| Formula | Space group | System | Method | Result |
|---|---|---|---|---|
| TaMn$_{2}$Pd$_{9}$ | P4/mmm, tetragonal | - | DFT (r2SCAN) | electric field gradient (EFG) V$_{zz}$ at tantalum nuclei -2.51 ×10²¹ V/m²; EFG asymmetry parameter η at the Ta site 0.00; magnitude of the Ta quadrupole coupling constant 193 MHz; highest nuclear quadrupole resonance frequency of tantalum 41.3 MHz; electric field gradient (EFG) V$_{zz}$ at manganese nuclei 0.56 ×10²¹ V/m²; EFG asymmetry parameter η at the Mn site 0.00 |
| Na$_{3}$Sc$_{3}$RuO$_{8}$ | R$\bar{3}$m, rhombohedral | - | DFT (r2SCAN) | net magnetic moment μ 0.00 μB per atom |
| Fe$_{3}$RhPt$_{4}$ | Pmma, orthorhombic | - | DFT (r2SCAN) | density of states at the Fermi level 0.61 per eV per atom |
| Sr$_{2}$CaTi$_{3}$O$_{9}$ | Fmm2, orthorhombic | - | DFT (r2SCAN) | electron effective mass m* 0.83 m0 |
| BaAg2In5 | Immm | - | DFT (r2SCAN) | average atomic basin volume of barium from Bader analysis 29.3 Å3; average atomic basin volume of silver from Bader analysis 24.0 Å3; average atomic basin volume of indium from Bader analysis 26.1 Å3 |
| Y$_{2}$Ir$_{5}$GaB$_{2}$ | P4/mbm, tetragonal | Ir-193 Moessbauer spectrometry | DFT (r2SCAN) | mean isomer shift δ with respect to metallic iridium -0.24 mm/s |
| Ca$_{3}$SnSi$_{2}$O$_{9}$ | P2$_{1}$/c, monoclinic | - | DFT (r2SCAN) | bandgap pressure coefficient α$_{P}$ 59.6 meV/GPa; theoretical dE_g/d ln V -7.06 eV; theoretical a$_{V}$ (lowest direct gap) -7.25 eV; K 119 GPa |
| AgCuZnSiTe$_{4}$ | I$\bar{4}$, tetragonal | - | r2SCAN+rVV10 | G-modulus 21.3 GPa; modulus of elasticity in tension 56.7 GPa; Poisson's ratio 0.33; calculated density 5.80 g/cc; K 54.9 GPa; universal anisotropy factor A$_{U}$ 0.71 |